Simulation summary

WAu2SiTe5 (P-1, no. 2) by r²SCAN+rVV10 → density ρ 8.31 g/cc, E_hull (compound itself excluded from the hull) 98 meV/atom, DOS(EF) 0.20 per eV per atom